Simulation summary

Ca2LaNi (Amm2) by r2SCAN meta-GGA => computed band gap 0.00 eV
CsV2Br6 (C2/m) by HSE06 hybrid DFT => computed band gap 1.14 eV
LiCuPu2S5 (Cmc2_1) by r2SCAN meta-GGA => computed band gap 0.00 eV
Ba2PmAg5S6 (C2/m) by HSE06 hybrid DFT (remark: 4f levels left out) => computed band gap 2.13 eV
NaInGe (F-43m) by HSE06 hybrid DFT => computed band gap 0.00 eV
K2UCl8 (C2/m) by r²SCAN+rVV10 => computed band gap 0.38 eV
V12Zn3Ga (Pmmm) by r2SCAN meta-GGA => computed band gap 0.00 eV
AgNiInF6 (P-31c) by HSE06 hybrid DFT => computed band gap 3.74 eV
Li2Ba3PaO6 (P-3m1) by r2SCAN meta-GGA => computed band gap 0.00 eV
Au2AgSb (Pmc2_1) by r2SCAN meta-GGA => computed band gap 0.00 eV
PF5 (P6_3/mmc) by HSE06 hybrid DFT => computed band gap 10.11 eV
Rh2PtIn (P4/mmm) by r2SCAN meta-GGA => computed band gap 0.00 eV
ordered Ba0.25Sr0.75MnO3 (P-6m2) by HSE06 hybrid DFT => computed band gap 3.48 eV
Rb2LaInBr6 (P2_1/c) by r²SCAN+rVV10 => computed band gap 3.21 eV
Ag2Zr(PO4)2 (P-3) by HSE06 hybrid DFT => computed band gap 4.77 eV
K17Fe5O16 (Cm) by HSE06 hybrid DFT => computed band gap 3.38 eV
Na2Li3TlBr6 (C2/m) by HSE06 hybrid DFT => computed band gap 3.64 eV
K2CeYS4 (P2/m) by HSE06 hybrid DFT => computed band gap 2.85 eV
Ca2MnN3 (C2/c) by HSE06 hybrid DFT => computed band gap 1.78 eV
GeSi2As3 (C2/m) by HSE06 hybrid DFT => computed band gap 1.33 eV
SrCaAs2O7 (P-1) by HSE06 hybrid DFT => computed band gap 5.70 eV
Ca3SnH2 (Cmcm) by GW (G0W0@r²SCAN) => computed band gap 0.87 eV
KInF4 (Pnma) by HSE06 hybrid DFT => computed band gap 6.74 eV
Sn2P2S6 (R-3) by HSE06 hybrid DFT => computed band gap 2.09 eV
MnICl (P2_1/c) by HSE06 hybrid DFT => computed band gap 3.71 eV
bischofite (MgCl2·6H2O) by HSE06 hybrid DFT => computed band gap 6.47 eV
PdTaF6 (C2/m) by HSE06 hybrid DFT => computed band gap 3.43 eV
K2LiCoCl6 (P-3m1) by HSE06 hybrid DFT => computed band gap 3.27 eV
TaWO5 (C2/c) by HSE06 hybrid DFT => computed band gap 1.42 eV
Ni2In-type SrF2 by HSE06 hybrid DFT => computed band gap 8.29 eV
FrCuCmS3 (Cmcm) by HSE06 hybrid DFT => computed band gap 0.00 eV
LiTlPbF6 (P312) by r2SCAN meta-GGA => computed band gap 3.13 eV